[vdW-DF-cx] orthorhombic BiCdSbSr2 [#36] (remark: doubtful: it includes the strain energy of another functional's geometry): energy of mixing from Sr2CdSb2 and Sr2CdBi2 in the Cmc21 structure = -1.949 meV/atom